hafnon (hafnium(IV) silicate), W_Si / HSE06 (remark: spin-orbit coupling matters here, and is left out; less sure for a partly filled d or f shell; the host's gap may be too narrow) / charge-state transition level (2+/+) referenced to the VBM 3.42 eV / charge-state transition level (2+/+) under the CBM 3.82 eV / charge-state transition level (+/0) referenced to the VBM 4.41 eV / charge-state transition level (+/0) under the CBM 2.83 eV / charge-state transition level (0/-) referenced to the VBM 5.55 eV / charge-state transition level (0/-) under the CBM 1.69 eV
gaseous MnCp(CO)2(NCMe), name: (acetonitrile)dicarbonyl(cyclopentadienyl)manganese / binary-encounter-Bethe (BEB) theory on Hartree-Fock orbitals with an ωB97M-V threshold (remark: not checked against measurements) / total ionisation cross section σ_ion for 50 eV electrons 23.3 Å² / total ionisation cross section σ_ion for 70 eV electrons 25.5 Å² / total ionisation cross section σ_ion for 100 eV electrons 25.6 Å² / total ionisation cross section σ_ion for 200 eV electrons 21.5 Å² / total ionisation cross section σ_ion for 500 eV electrons 13.2 Å² / total ionisation cross section σ_ion for 1000 eV electrons 8.14 Å²
beta-gallium sesquioxide (space group C2/m), Ce_Ga, 1×10²⁰ defects per cm³ on octahedral gallium sites, each of charge +1, ignoring scattering by free electrons and holes, mean over crystal directions / r2SCAN + T-matrix and Boltzmann transport (remark: this method missed its lab check on dopants that give free carriers) / lattice thermal conductivity κL at room temperature in the mass-only approximation for defect scattering 17.2 W/mK
CuAu (space group P4/mmm), CuAu I-type structure / r2SCAN / q_Bader(Au), site coordinated by 8 Cu + 4 Au -0.34 e / q_Bader(Cu), site coordinated by 8 Au + 4 Cu 0.34 e
amorphous In-Ga-Zn-O (In:Ga:Zn = 1:1:2), O atom (bonded to 1 Ga and 2 Zn; 3.06 Å from the defect) at an O vacancy holding one H (charge +1; as H on metal; the missing O was bonded to 1 Ga and 3 Zn; nearest metals Zn at 1.8 Å, Zn at 1.8 Å, Zn at 2.2 Å, Ga at 2.7 Å and Zn at 3.3 Å) / HSE06 on r2SCAN geometries (remark: such values missed their lab check; a learned potential made the glass) / oxygen-17 quadrupolar coupling C_Q 4.77 MHz
gas-phase dissociative electron attachment e⁻ + SbMe2(NEt2) → SbMe2 + NEt2⁻ / PBE0-D3(BJ)//ωB97X-D3(BJ) (remark: not checked against measurements) / thermochemical onset at 0 K 1.49 eV
hydroxyl-covered monoclinic ZrO2(-111) with a bridging OH density of 4.5 × 10¹⁴ cm⁻², surface O atom (bonded to 3 Zr, and to Ti of the adsorbate; 0.8 Å below the adsorbate-free surface's top heavy atom) beside the adsorbed product of the step O-H* + TiCl4 → O-TiCl3* + HCl, at a coverage of 0.75/nm² / HSE06 ΔSCF on r2SCAN+rVV10 geometries (remark: its lab check passed, but had no case like this; the product may have lower forms) / O 1s BE (vs. E_vac of the adsorbate-free surface, one-point calibration to experiment) 534.92 eV / oxygen 1s core-electron binding energy shift (ΔCEBE) from the same level in the substrate 0.28 eV
SiHMe3 adsorbed on fluorinated bixbyite In2O3(111), with 3.4 bridging F per nm², associative (non-dissociative) adsorption at 0.56 nm⁻² / rev-vdW-DF2//r2SCAN+rVV10 (remark: not checked against measurements; at best metastable, as a reacted form is lower in r2SCAN+rVV10) / energy of adsorption, negative when adsorption is favorable -0.72 eV
V_Ge near the interface of SiO2 on a strain-relaxed Si0.25Ge0.75(001) substrate, 2.1 angstroms inside the Si0.25Ge0.75 from interface 2, at a site with 2 Ge and 2 Si bonds / HSE06 (remark: one site in one model; the carrier is trapped on other atoms nearby; not converged with the cell's size; this method missed its lab check) / Franck–Condon (vertical) charge transition level, 0 → -1, above the Si0.25Ge0.75 valence band edge 0.28 eV / E_relax after vertical transition (0 → -1) 0.14 eV / Franck–Condon (vertical) charge transition level, -1 → 0, above the Si0.25Ge0.75 valence band edge 0.04 eV / E_relax after vertical transition (-1 → 0) 0.11 eV / ΔQ (0/-1) 2.6 amu^½ Å
surface reaction HCOOH_ads → HCO_ads + OH_ads on Mo(321) with an I precoverage of 5.4 × 10¹⁴ atoms/cm², surface cell area 1.11 nm² / harmonic transition-state theory on RPBE//rev-vdW-DF2 (remark: the layer rearranges into a higher form than its reference, and a lower one may exist; any barrier to entering the layer is left out) / log10(reaction probability per collision from the gas) at 300 °C, site blocking by the layer ignored -15.8
N substituting for O, with H added, near the a-Al2O3/a-InGa3Zn2O8 interface, 0.2 Å into the a-InGa3Zn2O8 from interface 1 / TASK (remark: one site in one model; the glass itself may hold the carrier; the passivant doesn't stay bonded at the defect; includes a wider rearrangement of the stack; an unsure charge correction; the same calculation in HSE06 missed its lab check) / Et − Ev (+4/0), a-InGa3Zn2O8 0.74 eV
the aqueous oxidation of the Si-Si bond of Si(SiH3)F2-SiH3 (a cluster model of silicon) by H2O2, 6 further explicit waters, etchant at 1 mol/L, multistep oxidation / LC-ωPBE-D3(BJ)/SMD//B3LYP-D4 (remark: this method missed its lab check; in ωB97M-V/SMD it lies below a neighboring minimum, so is no barrier from that side) / ΔG‡(TS1) vs. separated reactants (Si–O formation + H transfer, 25 °C) 28.2 kJ mol⁻¹
vanadium aluminium carbide (space group P6_3/mmc), Zr_V / optB86b-vdW on r2SCAN geometries (remark: not checked against measurements) / solution energy of Zr relative to bulk Zr and bulk V 0.50 eV
Ge/RuAl(110) (single adatom, bare surface) / RPBE (remark: not checked against measurements) / atomic adsorption energy with respect to the isolated atom (negative means binding) -4.439 eV
transition state of the gas-phase protolysis MoH2(EtCp)2 + CH3OH → MoH2(CH3O)(EtCp) + EtCpH, singlet path; EtCpH: 1-ethylcyclopentadiene / ωB97X-D3(BJ) / magnitude of ν_imag 1272 cm⁻¹ / sum of Hirshfeld atomic charges Σq over the fragment from reactant 1 0.09 e
protonolysis reaction Ta(CH3)3(OH)Cl(g) + H2O(g) → Ta(CH3)3(OH)2(g) + HCl(g) / r2SCAN-D4//ωB97X-D3(BJ) (remark: the same calculation in ωB97M-V missed its lab check on activation energies) / enthalpic barrier at 298 K from infinitely separated reactants along the singlet reaction path 17.5 kJ mol⁻¹